Crystal & Symmetry & System & Method & Remark & Result \\
\hline
beta′-MoO$_{3}$ & - & Mn substitutional on Mo (4-fold site), 1 out of 8 & SCAN+rVV10 & doubtful: it includes the strain energy of another functional's geometry & substitutional energy 4.72 eV \\
Co$_{3}$VSi$_{5}$ & I$\bar{4}$m2 & Pt substitutional on Co (next to 8 Si), 1 out of 12 & AM05 & doubtful: it includes the strain energy of another functional's geometry & substitutional energy -0.08 eV \\
TaSe$_{2}$ & P$\bar{6}$m2 & Pt substitutional on Ta (site 1 of 3), 1 out of 16 & r²SCAN+D3(BJ) & - & mean distance between the dopant and its 6 nearest neighbours 2.621 angstrom \\
Ti$_{3}$HfAs$_{2}$P$_{2}$ & P3m1 & C substitutional on P (next to 6 Ti), 1 out of 8 & LDA & - & electronic density of states near the Fermi level (within about 0.4 eV) 0.414 states/eV per atom \\
Mo$_{5}$NbTa$_{4}$ & P4/mmm & - & vdW-DF2 & doubtful: it includes the strain energy of another functional's geometry & formation energy from the elements -0.12 eV atom⁻¹ \\
GaCuY$_{2}$ & P4/mmm & (110) surface, 12.1 Å thick layer & r²SCAN+SOC & - & specific surface energy 1.13 J m⁻² \\
AgPt$_{4}$ & C2/m & - & vdW-DF-cx & doubtful: it includes the strain energy of another functional's geometry & formation energy from the elements 0.03 eV atom⁻¹ \\
AgLaF$_{4}$ & P4/mmm & (101) surface, 9.9 Å thick layer & PBEsol & - & electron affinity (EA) 3.29 eV \\
Ga$_{4}$In$_{4}$Se$_{7}$Te & P1 & neutral missing Ga atom (site 2 of 4), 32-atom simulation cell, with respect to the elemental phases & HSE06+D3(BJ) & doubtful: it includes the strain energy of another functional's geometry & E$_{form}$ 2.82 eV \\
RhPt$_{2}$CeB & P4/mmm & - & SevenNet-0 (machine-learned potential) & - & mixing enthalpy with respect to Pm$\bar{3}$m CeRh$_{3}$B and Pm$\bar{3}$m CePt$_{3}$B -40.69 meV atom⁻¹ \\
Zr6FeCo5 & Cmmm & - & r2SCAN & - & net magnetization 0.44 μB/atom \\
Al$_{2}$ZnO$_{4}$ spinel & Fd$\bar{3}$m & vanadium substitutional on Al, 1 out of 8 & r2SCAN & doubtful & theoretical max. energy gap near E$_{F}$ 2.116 eV \\
RhCoNiAl3 & P3m1 & (11-20) surface, 8.2 Å film & HSE06 & doubtful & electron work function 4.81 eV \\
Fe$_{3}$Ti$_{2}$Zr & P4/mmm & - & r2SCAN & - & c$_{33}$ 370.4 GPa; c$_{44}$ 74.60 GPa; Hill-averaged Poisson ratio 0.282; speed of sound (longitudinal, polycrystalline) 6.639 km s⁻¹; aggregate shear-wave velocity V$_{S}$ 3.656 km s⁻¹; Θ$_{D}$ (elastic) 507.0 K \\
Os$_{3}$Ag$_{3}$K$_{3}$I$_{2}$Cl$_{16}$ & P1 & distant dopant pair & HSEsol & doubtful: it includes the strain energy of another functional's geometry & E$_{int}$ of the pair (< 0 for attraction) 0.003 eV \\
NiMoAs & P$\bar{6}$2m & - & PBEsol & - & electronic density of states near the Fermi level (within about 0.4 eV) 0.711 states/eV per atom \\